{"compound": "TcTa₈Ga₇F₄₈", "space_group": "P1", "method": "r2SCAN meta-GGA", "crystallographic density D_x [g/cm3]": 4.55, "formation energy ΔE_cp relative to the most competing phases [meV/atom]": 98, "crystal binding energy relative to isolated atoms [eV atom⁻¹]": 5.07}
{"compound": "Zr2BN", "space_group": "R-3m", "system": "no spin", "method": "r2SCAN meta-GGA", "enthalpy of formation [eV atom⁻¹]": -1.29}
{"compound": "GaYTeO₆", "space_group": "P-31c", "system": "neutral O vacancy, O-rich", "method": "r2SCAN meta-GGA", "formation enthalpy [eV]": 3.42}
{"compound": "Fe4CoSiB2", "space_group": "I4/mcm", "system": "(110) surface, slab: large", "method": "r2SCAN meta-GGA", "r²SCAN ΔE_ads(O) [eV]": -1.415}
{"compound": "InSiS₃", "space_group": "P-31m", "method": "r2SCAN+rVV10", "K_0 [GPa]": 36}
{"compound": "LiCuHfSe3", "space_group": "Pnma", "method": "HSE06 hybrid DFT", "calculated bandgap [eV]": 1.15}
{"compound": "stannite InZn₂CuS₄", "space_group": "I-42m", "method": "r2SCAN with spin-orbit coupling", "Rashba contribution to the spin texture at the conduction band edge (r2SCAN) [%]": 0.00, "valley splitting Δ_v of the valence band edge at the r²SCAN level [meV]": 0.000}
{"compound": "LiSc4O5", "space_group": "I4/m", "method": "r2SCAN meta-GGA", "shear modulus of elasticity [GPa]": 116, "Young's modulus of elasticity [GPa]": 285}